{"compound": "trigonal ordered In0.5Ga0.5P0.5Sb0.5", "space_group": "P3m1", "system": "biaxially strained by +2.4% in the (0001) plane, cell otherwise fixed", "method": "DFT (PBEsol)", "energy relative to the unstrained cell [meV/atom]": 12.85, "mean in-plane stress, positive in tension [GPa]": 3.092}
{"compound": "rhombohedral Li2O6TiW", "space_group": "R3", "system": "-0.75% strain applied along the [0001] axis", "method": "DFT (PBE)", "energy relative to the unstrained cell [meV/atom]": 0.413, "uniaxial stress, positive in tension [GPa]": -1.451}
{"compound": "Ba2TiPbO6", "space_group": "Amm2", "system": "-1.5% biaxial strain in the (001) plane", "method": "SevenNet-0 (machine-learned potential)", "energy relative to the unstrained cell [meV/atom]": 4.777, "mean in-plane stress, positive in tension [GPa]": -3.420}
{"compound": "cubic Fe3O4", "space_group": "Fd-3m", "system": "(110) biaxial strain, ε = +1.6%", "method": "PET-OMat-S (machine-learned potential)", "remark": "not the ground state", "energy relative to the unstrained cell [meV/atom]": 4.668, "mean in-plane stress, positive in tension [GPa]": 4.043}
{"compound": "MoFeGa2Ge2", "space_group": "P-4m2", "system": "+1.6% uniaxial strain along [100]", "method": "PET-OMat-S (machine-learned potential)", "energy relative to the unstrained cell [meV/atom]": 0.732, "uniaxial stress, positive in tension [GPa]": 0.894}
{"compound": "rhombohedral Ta6Ti", "space_group": "R-3", "system": "(0001) biaxial strain, ε = +2.25%", "method": "PET-OMat-S (machine-learned potential)", "energy relative to the unstrained cell [meV/atom]": 9.865, "mean in-plane stress, positive in tension [GPa]": 4.033}
{"compound": "orthorhombic ordered Ge0.5Si0.5O2", "space_group": "Cmmm", "system": "(001) biaxial strain, ε = +1%", "method": "SevenNet-l3i5+D3(BJ) (machine-learned potential)", "energy relative to the unstrained cell [meV/atom]": 2.360, "mean in-plane stress, positive in tension [GPa]": 4.287}
{"compound": "monoclinic ordered Sn0.125Si0.875", "space_group": "Cm", "system": "+3% strain applied along the [100] axis", "method": "GFN1-xTB (tight binding)", "energy relative to the unstrained cell [meV/atom]": 6.523, "uniaxial stress, positive in tension [GPa]": 3.043}
{"compound": "rutile HfO2", "system": "uniaxially strained by +3% along [110], zero transverse strain", "method": "CHGNet 0.3.0 (machine-learned potential)", "energy relative to the unstrained cell [meV/atom]": 13.57, "uniaxial stress, positive in tension [GPa]": 10.86}
{"compound": "rhombohedral GaInO6Zn3", "space_group": "R3m", "system": "-3% strain applied along the [0001] axis", "method": "PET-MAD-S 1.6 (machine-learned potential)", "energy relative to the unstrained cell [meV/atom]": 6.187, "uniaxial stress, positive in tension [GPa]": -5.569}
{"compound": "rhombohedral ordered InGa0.5Al0.5Se3", "space_group": "R3", "system": "+1.5% strain applied along the [0001] axis", "method": "SevenNet-l3i5 (machine-learned potential)", "energy relative to the unstrained cell [meV/atom]": 1.192, "uniaxial stress, positive in tension [GPa]": 1.057}
{"compound": "perovskite GeMgO3", "system": "-3% strain applied along the [001] axis", "method": "DFT (PBEsol)", "energy relative to the unstrained cell [meV/atom]": 8.102, "uniaxial stress, positive in tension [GPa]": -9.025}